compound & space group & case & experiment & method & remark & result \\
\hline
Cs2PtC2 & P-3m1 & - & - & DFT-PBE & - & frequency of the lowest Γ-point optical mode (negative values denote imaginary frequencies) 25.56 cm⁻¹ \\
Ba₂ZnMoO₆ & No. 225 & - & - & SevenNet-0 (machine-learned potential) & - & frequency of the lowest Γ-point optical mode (negative values denote imaginary frequencies) 103.4 cm⁻¹ \\
rutile germanium dioxide & No. 136 & +1.6% biaxial strain in the (001) plane & - & rigid-ion Morse (force field) & - & frequency of the lowest Γ-point optical mode (negative values denote imaginary frequencies) 219.4 cm⁻¹ \\
Bi₂In₄SeTe₈ & No. 8 & - & - & PET-OMat-S+D3(BJ) (machine-learned potential) & - & frequency of the lowest Γ-point optical mode (negative values denote imaginary frequencies) 18.65 cm⁻¹ \\
In₂AlN₂As & No. 156 & - & - & PBE+D4 & - & frequency of the lowest Γ-point optical mode (negative values denote imaginary frequencies) 27.04 cm⁻¹ \\
ordered Zn₀.₅Hg₀.₅Se₀.₅Te₀.₅ & No. 25 & +0.5% biaxial strain in the (100) plane & - & SevenNet-0 (machine-learned potential) & - & frequency of the lowest Γ-point optical mode (negative values denote imaginary frequencies) 34.14 cm⁻¹ \\
Rb2SbNbO6 & Fm-3m & - & - & DFT-PBEsol & - & frequency of the lowest Γ-point optical mode (negative values denote imaginary frequencies) 142.8 cm⁻¹; mean high-frequency relative permittivity 5.166; long-wavelength refractive index n∞ averaged over polarisation directions 2.273; linear birefringence (e-ray index minus o-ray index) 0.000 \\
wurtzite aluminum arsenide & - & - & AlAs (F-43m): electronic permittivity = 8.5 & DFT-PBE & - & frequency of the lowest Γ-point optical mode (negative values denote imaginary frequencies) 70.81 cm⁻¹; mean high-frequency relative permittivity 9.488 \\
Pt2TaSi & Pmc21 & - & - & PET-OMAD-S (machine-learned potential) & - & frequency of the lowest Γ-point optical mode (negative values denote imaginary frequencies) 71.86 cm⁻¹ \\
Ir₂Si & No. 194 & at 5 GPa & - & DFT-PBEsol & - & frequency of the lowest Γ-point optical mode (negative values denote imaginary frequencies) -138.8 cm⁻¹ \\
NaNbS₂ & No. 194 & -0.75% biaxial strain in the (0001) plane & - & PET-MAD-S 1.6 (machine-learned potential) & - & frequency of the lowest Γ-point optical mode (negative values denote imaginary frequencies) 57.07 cm⁻¹ \\
AuAg₇InPb & No. 6 & - & - & MACE-MPA-0 (machine-learned potential) & - & frequency of the lowest Γ-point optical mode (negative values denote imaginary frequencies) 18.25 cm⁻¹ \\
GeSnO₃ & No. 38 & at 5 GPa & - & DFT-PBE & - & frequency of the lowest Γ-point optical mode (negative values denote imaginary frequencies) -218.0 cm⁻¹ \\
Al4PAs3 & Pmm2 & - & - & GFN1-xTB (tight binding) & - & frequency of the lowest Γ-point optical mode (negative values denote imaginary frequencies) 57.58 cm⁻¹ \\
KMgSb & No. 129 & -3% biaxial strain in the (001) plane & - & PET-OMat-S (machine-learned potential) & - & frequency of the lowest Γ-point optical mode (negative values denote imaginary frequencies) 73.73 cm⁻¹ \\
half-Heusler lithium zinc arsenide & - & - & - & DFT-PBEsol & - & frequency of the lowest Γ-point optical mode (negative values denote imaginary frequencies) 183.2 cm⁻¹ \\
TiCoAgAl & No. 99 & -3.6% biaxial strain in the (001) plane, other dimensions held & - & MACE-MPA-0 (machine-learned potential) & - & frequency of the lowest Γ-point optical mode (negative values denote imaginary frequencies) 111.1 cm⁻¹ \\
Hf₂Au & No. 139 & - & - & DFT-PBE & - & frequency of the lowest Γ-point optical mode (negative values denote imaginary frequencies) 80.19 cm⁻¹ \\
CuZnS₂ & No. 156 & +2% biaxial strain in the (0001) plane & - & DFT-PBEsol & - & frequency of the lowest Γ-point optical mode (negative values denote imaginary frequencies) 68.56 cm⁻¹ \\
Bi₄P & No. 139 & - & - & PET-OMAD-S (machine-learned potential) & doubtful: it relaxed to a cell whose proportions differ from the given one's by over 8% & frequency of the lowest Γ-point optical mode (negative values denote imaginary frequencies) -85.09 cm⁻¹ \\
SnNbO₃ & No. 221 & - & - & DFT-PBEsol & - & frequency of the lowest Γ-point optical mode (negative values denote imaginary frequencies) -79.29 cm⁻¹ \\
cubic CsO₄Cl & No. 216 & +1.6% biaxial strain in the (001) plane & - & DFT-PBE & doubtful: the result may owe much to the strain of another method's geometry & frequency of the lowest Γ-point optical mode (negative values denote imaginary frequencies) -56.39 cm⁻¹ \\
InSe (indium monoselenide) & No. 140 & - & - & PET-OMAD-S (machine-learned potential) & - & frequency of the lowest Γ-point optical mode (negative values denote imaginary frequencies) -30.93 cm⁻¹ \\
L10 TiGa & - & +2.4% biaxial strain in the (001) plane & - & DFT-PBEsol & - & frequency of the lowest Γ-point optical mode (negative values denote imaginary frequencies) 200.4 cm⁻¹ \\